Calculated properties

formula	symmetry	method	result
As3CaLa2	P-3m1	r²SCAN+rVV10	quadrupole coupling size (La) 9.36 MHz; highest NQR line (La) 2.00 MHz
CaMg3	P6_3/mmc	r2SCAN	quadrupole coupling size (Mg) 2.39 MHz; highest NQR line (Mg) 0.707 MHz
AlO5SrTc	C2/c	r2SCAN	quadrupole coupling size (Al) 2.50 MHz; highest NQR line (Al) 0.749 MHz; field gradient Vzz (Tc) 3.51 ×10²¹ V/m²; field gradient's asymmetry (Tc) 0.66; quadrupole coupling size (Tc) 10.9 MHz; highest NQR line (Tc) 1.76 MHz
LaFeBN	P4/nmm	r2SCAN	quadrupole coupling size (N) 0.166 MHz; highest NQR line (N) 0.124 MHz
FrPbSb	C2/m	r²SCAN+rVV10	quadrupole coupling size (Sb) 188 MHz; highest NQR line (Sb) 56.3 MHz
LaCuC	C2/m	r2SCAN	quadrupole coupling size (Cu) 29.9 MHz; highest NQR line (Cu) 15.3 MHz; field gradient Vzz (C) -5.20 ×10²¹ V/m²; field gradient's asymmetry (C) 0.05
Mg2Al3VS8	R-3m	r2SCAN	quadrupole coupling size (Al) 1.41 MHz; highest NQR line (Al) 0.396 MHz; field gradient Vzz (V) -7.49 ×10²¹ V/m²; field gradient's asymmetry (V) 0.82; quadrupole coupling size (V) 9.42 MHz; highest NQR line (V) 1.87 MHz
C2CuRb	P4/mmm	r2SCAN	quadrupole coupling size (Cu) 99.4 MHz; highest NQR line (Cu) 49.7 MHz; field gradient Vzz (C) -5.08 ×10²¹ V/m²; field gradient's asymmetry (C) 0.00
MnNi4Zn	C2/m	r2SCAN	quadrupole coupling size (Zn) 1.92 MHz; highest NQR line (Zn) 0.533 MHz
Ba2ClH2IO2	P3m1	r2SCAN	quadrupole coupling size (Cl) 1.44 MHz; highest NQR line (Cl) 0.720 MHz
As2La6P3S	C2/m	r²SCAN+rVV10	quadrupole coupling size (S) 1.00 MHz; highest NQR line (S) 0.540 MHz
Ca2NiRh4B4	Fmmm	r2SCAN	quadrupole coupling size (Ni) 8.00 MHz; highest NQR line (Ni) 4.09 MHz; field gradient Vzz (B) 0.77 ×10²¹ V/m²; field gradient's asymmetry (B) 0.64; quadrupole coupling size (B) 0.752 MHz; highest NQR line (B) 0.401 MHz
Cl3CrCs	C2/c	r²SCAN+U+rVV10	quadrupole coupling size (Cr) 25.0 MHz; highest NQR line (Cr) 12.8 MHz
F6K2NiSr	Pmmn	r²SCAN+U	quadrupole coupling size (Sr) 37.2 MHz; highest NQR line (Sr) 5.96 MHz; field gradient Vzz (Ni) -0.071 ×10²¹ V/m²; field gradient's asymmetry (Ni) 0.00; quadrupole coupling size (Ni) 0.279 MHz; highest NQR line (Ni) 0.140 MHz
Al2Cu8Ga	C2/m	r2SCAN	quadrupole coupling size (Al) 1.08 MHz; highest NQR line (Al) 0.305 MHz
BaCa(CO3)2	C2/c	r2SCAN	quadrupole coupling size (Ca) 2.10 MHz; highest NQR line (Ca) 0.447 MHz; field gradient Vzz (C) 2.99 ×10²¹ V/m²; field gradient's asymmetry (C) 0.04
InNbO5Sr	C2/c	r2SCAN	quadrupole coupling size (In) 115 MHz; highest NQR line (In) 19.1 MHz; field gradient Vzz (Nb) -5.88 ×10²¹ V/m²; field gradient's asymmetry (Nb) 0.89; quadrupole coupling size (Nb) 45.5 MHz; highest NQR line (Nb) 7.07 MHz
BrH2K3	P-3m1	r²SCAN+rVV10	quadrupole coupling size (Br) 37.6 MHz; highest NQR line (Br) 18.8 MHz
Hf2VAl	P4/mmm	r2SCAN	quadrupole coupling size (V) 4.05 MHz; highest NQR line (V) 0.868 MHz; field gradient Vzz (Al) -0.83 ×10²¹ V/m²; field gradient's asymmetry (Al) 0.00; quadrupole coupling size (Al) 2.95 MHz; highest NQR line (Al) 0.886 MHz
AuAlCr4S8	F-43m	r2SCAN	quadrupole coupling size (Cr) 2.01 MHz; highest NQR line (Cr) 1.03 MHz
TiCoPd2	P4/mmm	r2SCAN	quadrupole coupling size (Co) 11.8 MHz; highest NQR line (Co) 2.53 MHz; field gradient Vzz (Pd) -4.95 ×10²¹ V/m²; field gradient's asymmetry (Pd) 0.38; quadrupole coupling size (Pd) 79.1 MHz; highest NQR line (Pd) 23.1 MHz
NaBrO2	P21/c	r2SCAN	quadrupole coupling size (Br) 749 MHz; highest NQR line (Br) 384 MHz
Co2Ga2LaY	P-3m1	r2SCAN	quadrupole coupling size (Ga) 51.2 MHz; highest NQR line (Ga) 26.0 MHz
C12H16Br2MnN8	C2/c	r²SCAN+rVV10	quadrupole coupling size (Br) 60.6 MHz; highest NQR line (Br) 30.8 MHz
InLiSe2	R-3m	r2SCAN	quadrupole coupling size (In) 3.90 MHz; highest NQR line (In) 0.649 MHz; field gradient Vzz (Se) -3.09 ×10²¹ V/m²; field gradient's asymmetry (Se) 0.00
LaAg2SbSe4	Imma	r²SCAN+rVV10	quadrupole coupling size (Sb) 22.4 MHz; highest NQR line (Sb) 6.69 MHz
CuHO4P	R-3	r²SCAN+U	quadrupole coupling size (H) 0.224 MHz; highest NQR line (H) 0.175 MHz; field gradient Vzz (P) -1.78 ×10²¹ V/m²; field gradient's asymmetry (P) 0.65
C14H15ClN4O	P-1	r²SCAN+rVV10	quadrupole coupling size (Cl) 68.3 MHz; highest NQR line (Cl) 34.4 MHz
BH5NNa	Pbca	r²SCAN+rVV10	quadrupole coupling size (B) 0.171 MHz; highest NQR line (B) 0.097 MHz; field gradient Vzz (N) -7.78 ×10²¹ V/m²; field gradient's asymmetry (N) 0.36; quadrupole coupling size (N) 3.85 MHz; highest NQR line (N) 3.23 MHz
AsBiLa2O6	Cmc2_1	r2SCAN	quadrupole coupling size (Bi) 257 MHz; highest NQR line (Bi) 40.6 MHz; field gradient Vzz (As) -24.5 ×10²¹ V/m²; field gradient's asymmetry (As) 0.07; quadrupole coupling size (As) 184 MHz; highest NQR line (As) 92.3 MHz
Li2GaAlSi2O8·2H2O	P2_1	r2SCAN	quadrupole coupling size (Al) 2.55 MHz; highest NQR line (Al) 0.746 MHz
Fr2InKSb2	Ibam	r²SCAN+rVV10	quadrupole coupling size (Sb) 335 MHz; highest NQR line (Sb) 100 MHz